DFT results

Q: What does PBE+D3(BJ) give for MoSSe in P3m1?
A: The V/N is 18 A^3/atom.